Calculations on amorphous Sb11Se82S7 with r²SCAN+rVV10 (remark: a learned potential made the glass) yield a constant-volume specific heat (harmonic approximation, 100 K) of 0.226 J/g·K, a constant-volume specific heat (harmonic approximation, 150 K) of 0.262 J/g·K, a constant-volume specific heat (harmonic approximation, 200 K) of 0.281 J/g·K, a constant-volume specific heat (harmonic approximation, 250 K) of 0.290 J/g·K, a constant-volume specific heat (harmonic approximation, 300 K) of 0.296 J/g·K and a constant-volume specific heat (harmonic approximation, 400 K) of 0.302 J/g·K. With r²SCAN+rVV10, we obtain for glassy Ta0.67Ti0.13Ge0.12Hf0.08O2.335 (remark: a learned potential made the glass) a mean Born effective charge of germanium of 4.11 e, a mean Born effective charge of hafnium of 5.27 e, a mean Born effective charge of oxygen of -2.43 e, a mean Born effective charge of tantalum of 6.12 e and a mean Born effective charge of titanium of 4.94 e.